{"formula": "tetragonal Ta2Mo", "sg": "No. 129", "xc": "SevenNet-l3i5 (machine-learned potential)", "enthalpy of formation [eV atom⁻¹]": -0.08}
{"formula": "Ta3TiVC5", "sg": "I4mm", "case": "(110) surface, 4.4 Å film", "xc": "DFT (PBEsol)", "surface energy [J/m2]": 1.96}
{"formula": "NbMo2WIr8Al4", "sg": "I4/mmm", "xc": "r2SCAN meta-GGA", "enthalpy of formation [eV atom⁻¹]": -0.75}
{"formula": "Sb6SeTe8", "case": "neutral Te vacancy (site 2 of 4) in a sheet, 30-atom cell", "xc": "DFT-LDA", "E_vac − E_CBM [eV]": 4.59}
{"formula": "monoclinic MgZnGaPN4", "sg": "No. 7", "xc": "r2SCAN meta-GGA", "hole eff. mass (directional harmonic avg.) [mₑ]": 1.315, "shear modulus (VRH average) [GPa]": 99.95, "Young's modulus (Voigt–Reuss–Hill average) [GPa]": 253.9, "energy relative to the composition-weighted average of Mg2GaPN4 and Zn2GaPN4 in their Pmn21 forms [meV atom⁻¹]": -4.971, "VRH Poisson's ratio": 0.270, "longitudinal wave speed c_L in a polycrystal [km/s]": 8.181}
{"formula": "(001) orthorhombic CuPSe surface", "sg": "No. 62", "case": "5.4 Å slab", "xc": "DFT (PBEsol)", "surface energy [J/m2]": 1.00}
{"formula": "Y4AgIn", "sg": "P4/mmm", "case": "(110) surface, 5.0 Å film", "xc": "HSE06 hybrid DFT", "calculated VBM–CBM gap [eV]": 0.00}
{"formula": "(100) monoclinic Ta4CS5 surface", "sg": "No. 12", "case": "21.9 Å slab", "xc": "MS1", "remark": "doubtful: it includes the strain energy of another functional's geometry", "surface energy [J/m2]": 0.18}
{"formula": "monoclinic InAl2Ga3PAs5", "sg": "No. 8", "xc": "WC", "enthalpy of formation [eV atom⁻¹]": -0.36}
{"formula": "tetragonal Ba2Au5As3", "sg": "No. 115", "xc": "HSE06 hybrid DFT", "calculated VBM–CBM gap [eV]": 0.00}
{"formula": "wurtzite MgTe", "measured": "band gap = 3.49 eV (β, wurtzite, direct)", "xc": "PBE0", "calculated maximum gap around the Fermi energy [eV]": 3.965, "calculated energy gap between occupied and unoccupied states [eV]": 3.965}
{"formula": "(11-20) rhombohedral NaScS2 surface", "sg": "No. 166", "case": "3.7 Å slab", "xc": "r2SCAN+rVV10", "calculated VBM–CBM gap [eV]": 3.18}
{"formula": "orthorhombic MnAu2Sn6", "sg": "No. 71", "xc": "r2SCAN meta-GGA", "a-axis length [Å]": 4.493, "b [Å]": 6.620, "c [Å]": 14.85, "volumetric mass density [g/cm³]": 8.729, "average nearest-neighbor distance ⟨d_NN⟩ [Å]": 2.847, "min. internuclear distance [Å]": 2.846}
{"formula": "orthorhombic AuHS", "sg": "No. 39", "xc": "r2SCAN meta-GGA", "remark": "doubtful: it includes the strain energy of another functional's geometry", "enthalpy of formation [eV atom⁻¹]": -0.17}
{"formula": "(110) cubic TaMnCo2 surface", "sg": "No. 225", "case": "6.2 Å slab", "xc": "r2SCAN meta-GGA", "surface energy [J/m2]": 2.82}
{"formula": "trigonal SrCa2As2", "sg": "No. 164", "case": "Lu on the Ca site, sublattice concentration 1/12", "xc": "HSE06 hybrid DFT", "calculated maximum gap around the Fermi energy [eV]": 2.183, "calculated energy gap between occupied and unoccupied states [eV]": 0.000}
{"formula": "trigonal Hf2Zr2NbS10", "sg": "No. 164", "case": "neutral Zr vacancy, 45-atom supercell", "xc": "HSE06+D3(BJ)", "remark": "doubtful: the cells may differ in a second way, such as a distortion that only some of them made, so their differences needn't come from the stated change", "mean density of states in a window of roughly ±0.4 eV centred on E_F [states/eV per atom]": 0.050}
{"formula": "CrGe2F6", "sg": "P-1", "case": "sheet, 2 layers", "xc": "rVV10", "maximum local spin moment [μB]": 3.258}
{"formula": "Ba4Mg4Pb3Ge", "sg": "I4mm", "xc": "r2SCAN meta-GGA", "transverse wave speed c_T in a polycrystalline solid [km/s]": 1.964, "θ_D from the mean sound velocity [K]": 201.9}
{"formula": "Mg5Cd3S8", "sg": "P-4", "xc": "DD-r2SCANH", "calculated maximum gap around the Fermi energy [eV]": 4.237, "calculated energy gap between occupied and unoccupied states [eV]": 4.237}
{"formula": "orthorhombic Ti3Cr2N5", "sg": "No. 71", "xc": "MS-PBEl", "mean density of states in a window of roughly ±0.2 eV centred on E_F [states/eV per atom]": 0.317, "spin polarization near E_F [%]": -33.88, "maximum local spin moment [μB]": 2.423}
{"formula": "HfTi4C5", "sg": "R-3m", "case": "neutral Ti vacancy (site 2 of 2), 40-atom cell, from the pure elements", "xc": "r2SCAN meta-GGA", "formation energy [eV]": 9.68}
{"formula": "tetragonal ordered Sr0.25Ca0.75Mg", "sg": "No. 123", "case": "Zr on the Ca site (site 1 of 3), doped with 8.33% zirconium", "xc": "r2SCAN meta-GGA", "a-axis length [Å]": 5.644, "c [Å]": 8.030, "mean distance between the dopant and its 8 nearest neighbours [Å]": 3.186, "relative change in volume per atom [%]": -2.306}
{"formula": "MoSn2", "sg": "I4/mcm", "case": "Al substituting for Sn, 1 in 16", "xc": "HSE06 hybrid DFT", "substitution energy E_sub [eV]": 0.25}